In4N2AsSb (Pmm2)
functional: HSE06
DOS within ~0.4 eV of EF: 0.142 states/eV per atom

rock salt ScS (Fm3̄m)
functional: TM
DOS within ~0.4 eV of EF: 0.539 states/eV per atom

SrTiPd6 (P4/mmm)
functional: r²SCAN
DOS within ~0.4 eV of EF: 0.537 states/eV per atom

tetragonal Cr₄AgZnSe₈ (I4̄m2), I_Se (next to 1 Ag and 3 Cr), 1/16 substitution
functional: GGA-PBEsol
DOS within ~0.4 eV of EF: 0.269 states/eV per atom
spin polarization ratio near the Fermi energy: 77.72 %
total spin magnetic moment of the cell: 23.02 μB
highest spin moment of any atom: 2.869 μB

trigonal Hf₈Al₂C₃N₃ (P3̄m1)
functional: BLYP
DOS within ~0.4 eV of EF: 0.261 states/eV per atom

tetragonal MnFe₂Pt₂Ni₅ (P4/mmm)
functional: AM05
DOS within ~0.4 eV of EF: 1.294 states/eV per atom
spin polarization ratio near the Fermi energy: -25.79 %
highest spin moment of any atom: 3.125 μB

Sc4AuSeS2 (P2/m)
functional: r²SCAN+SOC
DOS within ~0.4 eV of EF: 0.542 states/eV per atom

Hf3TiN (Amm2)
functional: r²SCAN+rVV10+SOC
DOS within ~0.4 eV of EF: 0.630 states/eV per atom

ScFe4P2 (P42/mnm), Pt substituting for Fe, 1 in 16
functional: optB86b-vdW
DOS within ~0.4 eV of EF: 0.968 states/eV per atom
spin polarization ratio near the Fermi energy: -14.66 %
total spin magnetic moment of the cell: 23.93 μB
highest spin moment of any atom: 1.968 μB

orthorhombic CoNi₃Al₄ (Pmmm)
functional: r²SCAN
DOS within ~0.4 eV of EF: 0.481 states/eV per atom

Sr2RuRhGe2 (P-4m2), neutral Rh-on-Ge antisite, 24-atom cell
functional: r²SCAN+D3(BJ)-ATM
DOS within ~0.4 eV of EF: 0.489 states/eV per atom

monoclinic CaIn₃Bi₂ (C2/c)
functional: r²SCAN+SOC
DOS within ~0.4 eV of EF: 0.399 states/eV per atom

A15 Fe
functional: GGA-PBEsol
DOS within ~0.4 eV of EF: 1.360 states/eV per atom
spin polarization ratio near the Fermi energy: 42.06 %
highest spin moment of any atom: 2.133 μB
expt.: Fe (fcc, Fm-3m): ordered moment = 0.7 μB (for Fe, metastable fcc phase)

monoclinic CaPdAs₂ (P2₁/m), Ge_As (4-fold site), 1/16 substitution
functional: BEEF-vdW
DOS within ~0.4 eV of EF: 0.358 states/eV per atom

Ru5Al6 (C2/m), neutral Al vacancy (6-fold site), 33-atom cell
functional: HISS
DOS within ~0.4 eV of EF: 0.374 states/eV per atom

monoclinic FrTl₂In (P2₁/m), neutral V_In, simulation box of 32 atoms
functional: GGA-PBEsol
DOS within ~0.4 eV of EF: 0.511 states/eV per atom

hexagonal SrPt₃Al₂ (P6/mmm)
functional: PBEsol+SOC
DOS within ~0.4 eV of EF: 0.315 states/eV per atom

orthorhombic MnNi₅Zn₆ (Immm)
functional: GGA-PBEsol
DOS within ~0.4 eV of EF: 0.441 states/eV per atom
spin polarization ratio near the Fermi energy: -21.56 %
G_Hill: 63.48 GPa
VRH Young's modulus: 168.2 GPa
highest spin moment of any atom: 3.196 μB
polycrystalline Poisson's ratio ν (Hill average): 0.325

tetragonal TiPt₁₂Sn₃ (P4/mmm), neutral V_Pt (site 4 of 5), simulation box of 32 atoms
functional: r²SCAN
DOS within ~0.4 eV of EF: 0.325 states/eV per atom

rhombohedral HfSnS₂ (R3̄m), neutral V_S, simulation box of 36 atoms
functional: GGA-PBEsol
DOS within ~0.4 eV of EF: 0.469 states/eV per atom

orthorhombic WMoRuIr (Pmmm), neutral Ru_Mo, simulation box of 32 atoms
functional: HSE06
DOS within ~0.4 eV of EF: 0.565 states/eV per atom

rhombohedral Sr₃SbO₆ (R3̄), Ba_Sr (site 1 of 2), 1/12 substitution
functional: HSEsol
remark: doubtful: the average over energy may be far from the value at the Fermi level itself, and can even change the other way
DOS within ~0.4 eV of EF: 0.528 states/eV per atom

rhombohedral Ca₃Pd₈Au (R3m)
functional: r²SCAN
DOS within ~0.4 eV of EF: 0.522 states/eV per atom

monoclinic Ba₂Pd₆BAs (C2/m), neutral V_Pd, simulation box of 30 atoms
functional: TASK
DOS within ~0.4 eV of EF: 0.418 states/eV per atom